Computed values

compound	symmetry	method	long-time d-shell moment in the paramagnet (maximum over sites) [μB]	maximum short-time (τ = 0) d-shell moment [μB]
Co2BiAsS2	P21	PBEsol+DMFT	0.065	1.357